Simulation summary

Task: estimate the a learned potential, at 300 K with vibrations, on a structure that the potential relaxed and DFT didn't result for SnSc2S5 (space group C2/m).
Answer: finite-temperature volume V at 300 K (MLIP, vibrations included) 22.14 Å3/atom

Q: What does r2SCAN+rVV10 give for MgCu2-type Pd2Ba?
A: The K0 is 88 GPa.

Q: What does HSE06, on the structure from r2SCAN+U give for Na3Li3Fe3(PO4)4 (space group I213)?
A: The high-frequency relative permittivity is 2.54.

Task: estimate the HSE06 result for Mg4HfN4 (space group P-43m).
Answer: calculated bandgap energy 3.5 eV

Q: What does r2SCAN give for Cs2CuTaSe4 (space group Fddd)?
A: The formation energy from the elements is -1.2 eV per atom.

Task: estimate the r2SCAN result for Li8Sb (10-13) (space group P-3m1).
Answer: vacuum work function 2.6 eV

Task: estimate the r2SCAN+U result for Al2Fe2As2O9 (space group Pbam).
Answer: formation energy from the elements -2.1 eV per atom

Q: What does r2SCAN give for Cd3Hg (110) (space group Pm-3m)?
A: The vacuum work function is 4.0 eV.

Task: estimate the AMSET (on r2SCAN's bands) result for Zn2HgTe3 (space group Cmc21).
Answer: μn (photodiode) 876.2 cm²/(V s) and hole mobility in the photodiode 56.1 cm²/(V s)

Task: estimate the PBEsol result for Co2YB2 (001) (space group I4/mmm) (ISPIN = 1).
Answer: vacuum work function 2.1 eV

Q: What does r2SCAN give for Y3BaTe4 (space group R-3m)?
A: The hyperbolic bandwidth is 0.00 eV, the C* value in CIELAB colour space is 22, the L* value is 38, the color coordinate a* is 19, the b* color value (+ yellow, − blue) is -11 and the minimum plasma energy over polarizations is 2.98 eV.

Q: What does HSE06 give for Nb3GdO6 (space group P6322)?
A: The calculated minimum direct band gap is 2.15 eV and the calculated band gap in the presence of spin-orbit coupling is 2.05 eV.

Task: estimate the r2SCAN result for actinium(III) oxide (20-1) (space group C2/m).
Answer: surface energy γ 0.9 J m⁻²

Q: What does r2SCAN give for Al2Be13Co3 (space group I-4m2)?
A: The formation energy from the elements is -0.3 eV per atom.

Task: estimate the AMSET without the carriers' screening of phonons (r2SCAN's bands fitted to HSE06's, with spin-orbit coupling) result for AgScSe2 (space group P-3m1).
Answer: AMSET-calculated hole mobility μh at 300 K 98 cm²/(V s), (S²σ)_max for hole doping (AMSET, T = 300 K) 2.9 μW/(cm K²), thermoelectric power from AMSET for 10¹⁹ holes/cm³ at 300 K 160 μV/K, dimensionless figure of merit at 300 K, optimized over hole concentration, for an assumed phonon thermal conductivity 0.08, hole mobility μh at 300 K along the second-highest-mobility axis (AMSET) 123 cm²/(V s) and inverse hole lifetime due to polar phonons in the impurity-free crystal at 300 K 53.6 per ps

Q: What does r2SCAN give for magnesium acetylide (space group P42/mnm)?
A: The magnetic moment per atom is 0.0 μB per atom.

Q: What does r2SCAN, for the best-conducting or the mean polarisation give for hafnium mononitride (space group P63/mmc) (wavelength: 1000, thickness: 10)?
A: The photon energy at which the imaginary part of the interband dielectric function reaches 1 (highest-conductivity polarization or polarization average) is 0.35 eV.

Q: What does r2SCAN give for NbZrO3N (space group P-1)?
A: The K0 is 227 GPa.

Task: estimate the r2SCAN result for AlLiSi5 (112) (space group Cmc21).
Answer: surface energy γ 1.0 J m⁻²

Task: estimate the r2SCAN result for BeNbB (space group P63/mmc).
Answer: formation energy from the elements -0.7 eV per atom

Task: estimate the r2SCAN result for BiMg23Sr6 (110) (space group Fm-3m).
Answer: surface energy γ 0.7 J m⁻²

Task: estimate the r2SCAN result for AgCu2VSe4 (space group P-42m) (temperature: 300).
Answer: largest eigenvalue of κ_lat (r2SCAN, phonon BTE, T = 300 K) 3.99 W m⁻¹ K⁻¹, average lattice thermal conductivity κL at 300 K without isotope scattering (Boltzmann transport equation, r2SCAN) 3.53 W m⁻¹ K⁻¹, four-phonon scattering rate of heat-carrying phonons normalized to their total rate at 300 K (Boltzmann equation, r2SCAN functional) 18.6 %, phonon MFP at 50% of cumulative κL at 300 K from the Boltzmann transport equation with r2SCAN 101.1 nm, a-axis lattice thermal conductivity at 300 K (r2SCAN, phonon BTE) 3.99 W m⁻¹ K⁻¹ and b-axis lattice thermal conductivity at 300 K from the Boltzmann transport equation with r2SCAN 3.99 W m⁻¹ K⁻¹

Task: estimate the r2SCAN result for Mg10N (space group R-3m).
Answer: K0 46 GPa

Q: What does r2SCAN give for Cu3Si2 (space group R-3c)?
A: The magnetic moment per atom is 0.0 μB per atom.